DFT results

Q³ α-cristobalite SiO$_2$(101) surface (4.9 SiOH nm⁻²), band of the O-H stretch of OH bonded to Hf (the highest in wavenumber of 3 such; one mode per cell) at the reacting site after the step O-HfCl(OH)2* + H2O → O-Hf(OH)3* + HCl (earlier: HfCl4 binds at O-H and loses Cl as HCl, then H2O replaces the grafted group's Cl with OH, releasing HCl (twice)), cell area 1.6 nm² by rev-vdW-DF2 (remark: the product may have lower forms) → mean length of the bonds involved in the stretch 0.964 Å